Formula & Case & Method & Remark & Result \\
\hline
interstitial F at the coincidence interface of Al-terminated θ-CuAl2(001) with TiN(001) & one solute atom per 0.72 nm², matched at 1:4 surface cells, rotated by 0°, TiN strained by 0.3% and 0.3% & r2SCAN & not checked against measurements; an idealized interface, with no sites tried inside the TiN & free-surface segregation energy from an interstitial site in bulk CuAl2 (negative if bound) (solute on the CuAl2 fracture surface) -1.38 eV \\
interstitial H at the coincidence interface of Al-terminated θ-CuAl2(001) with O-terminated α-quartz SiO2(0001) & one solute atom per 1.08 nm², matched at 3:5 surface cells, rotated by 15°, SiO2 strained by 3.5% and -0.4% & r2SCAN & not checked against measurements; an idealized interface, with no sites tried inside the SiO2; the partner has distorted; the conductor would break within itself first; the fracture surfaces are metastable; the bare oxygen-rich face may have a lower form & free-surface segregation energy from an interstitial site in bulk CuAl2 (negative if bound) (solute on the CuAl2 fracture surface) -0.51 eV \\
interstitial H at the metastable form of the coincidence interface of Al-terminated θ-CuAl2(001) with Ta-terminated WC-type TaN(0001) & one solute atom per 1.08 nm², matched at 3:15 surface cells, rotated by 15°, TaN strained by 0.1% and -3.7% & r2SCAN & not checked against measurements; an idealized interface, with no sites tried inside the TaN; the clean interface may be only metastable; the fracture surfaces are metastable; the host has moments that may be an artifact; the conductor would break within itself first & free-surface segregation energy from an interstitial site in bulk CuAl2 (negative if bound) (solute on the TaN fracture surface) -1.81 eV \\
interstitial C at the coincidence interface of Al-terminated θ-CuAl2(001) with Ti(0001) & one solute atom per 1.08 nm², matched at 3:15 surface cells, rotated by 15°, Ti strained by 0.1% and -3.6% & r2SCAN & not checked against measurements; an idealized interface, with no sites tried inside the Ti; the partner has distorted; the host has moments that may be an artifact; the interface was relaxed in a higher electronic state; the conductor would break within itself first & free-surface segregation energy from an interstitial site in bulk CuAl2 (negative if bound) (solute on the Ti fracture surface) -2.44 eV \\